With PET-MAD-S 1.6 (machine-learned potential), we obtain for Tl substituting for In (site 1 of 2) in InSnSb [R3m] (1 in 8) a ΔE_sub of -0.16 eV.
With hybrid DFT (HSE06), we obtain for the Br_S defect (site 2 of 3) in wurtzite-stannite Cu2ZnGeS4 (1 of 16 replaced) a ΔE_sub of 1.25 eV.
With r²SCAN+rVV10, we obtain for Fe substituting for Pt in PtAuAgZn [P4mm] (1 in 8) a ΔE_sub of 1.15 eV.
Calculations on the Ti_Sc defect in N4 Sc2 Zr3 [No. 164] (1 of 8 replaced) with DFT (PBEsol) (remark: doubtful) yield a ΔE_sub of 0.70 eV.
Calculations on the In_Zn defect (8-fold site) in Au1 Ir2 Zn3 [No. 12] (1 of 12 replaced) with optPBE-vdW (remark: doubtful: it includes the strain energy of another functional's geometry) yield a ΔE_sub of 0.70 eV.
With DFT-LDA, we obtain for the Bi_S defect in Ag2 Cd1 S4 Sn1 [No. 121] (1 of 16 replaced) (remark: doubtful: it includes the strain energy of another functional's geometry) a ΔE_sub of 1.79 eV.
Calculations on S substituting for Se (next to 4 Ag and 2 Bi) in Ag3BiSe4 [C2/m] (1 in 16) with DFT (r2SCAN) yield a ΔE_sub of 0.09 eV.
Calculations on the In_Ge defect in Ge2 Ta1 [No. 153] (1 of 18 replaced) with PET-MAD-S 1.6 (machine-learned potential) yield a ΔE_sub of 0.82 eV.
With DFT (PBEsol), we obtain for the Sr_Ba defect in Ba1 Cu1 P3 Si2 [No. 11] (1 of 6 replaced) a ΔE_sub of 0.35 eV.
With hybrid DFT (HSE06), we obtain for the Sc_Sb defect in permingeatite (Cu3SbSe4) (1 of 4 replaced) a ΔE_sub of -2.44 eV.
Calculations on the Al_Sn defect (4-fold site) in Ir2 Mg1 Sn2 [No. 13] (1 of 12 replaced) with DFT (PBEsol) yield a ΔE_sub of -0.55 eV.
With MS1, we obtain for Pb substituting for Al in TaFe2Al [P4/mmm] (1 in 8) (remark: doubtful: it includes the strain energy of another functional's geometry) a ΔE_sub of 3.71 eV.
With hybrid DFT (HSE06), we obtain for the Pd_Li defect in Ac1 Bi2 K1 Li2 [No. 164] (1 of 8 replaced) (remark: doubtful: it includes the strain energy of another functional's geometry) a ΔE_sub of 0.58 eV.
Calculations on the P_Sn defect in stannite-type Cu2ZnSnS4 (1 of 4 replaced) with MS0 (remark: doubtful: it includes the strain energy of another functional's geometry) yield a ΔE_sub of 2.13 eV.
With DFT (r2SCAN), we obtain for vanadium at the tungsten position in ordered Mo0.5W0.5O3 [No. 99] (1 of 4 replaced) (remark: doubtful) a ΔE_sub of 1.69 eV.
Calculations on the Si_P defect in As2 In4 N1 P1 [No. 25] (1 of 4 replaced) with r²SCAN+rVV10 (remark: doubtful: it includes the strain energy of another functional's geometry) yield a ΔE_sub of 1.81 eV.
Calculations on Cr substituting for Si in C54 TiSi2 [Fddd] (1 in 24) with PET-OMat-S (machine-learned potential) yield a ΔE_sub of 1.43 eV.
With MACE-MPA-0 (machine-learned potential), we obtain for the Sr_In defect in fluorite-type AuIn2 (1 of 16 replaced) a ΔE_sub of -0.69 eV.
Calculations on the Pb_In defect in Ag3 In1 [No. 12] (1 of 8 replaced) with DFT (r2SCAN) yield a ΔE_sub of 0.67 eV.
With DFT (r2SCAN), we obtain for the Y_Sr defect in Na2 O2 Sr1 [No. 164] (1 of 6 replaced) a ΔE_sub of 0.01 eV.
With DFT (r2SCAN), we obtain for the Pb_Si defect (next to 4 Si) in ordered Si0.5Sn0.5 [No. 82] (1 of 15 replaced) a ΔE_sub of 0.72 eV.
With hybrid DFT (HSE06), we obtain for the Hf_Lu defect in Lu1 Pt2 Si2 [No. 129] (1 of 8 replaced) (remark: doubtful: it includes the strain energy of another functional's geometry) a ΔE_sub of 1.16 eV.
Calculations on the Mg_Ga defect (next to 4 Sb) in Al1 As1 Ga3 Sb3 [No. 25] (1 of 12 replaced) with DFT (PBEsol) (remark: doubtful) yield a ΔE_sub of 0.39 eV.
Calculations on the Al_Pt defect (next to 2 Co and 10 Pt) in Co1 Pt5 [No. 189] (1 of 30 replaced) with SevenNet-l3i5 (machine-learned potential) yield a ΔE_sub of -2.54 eV.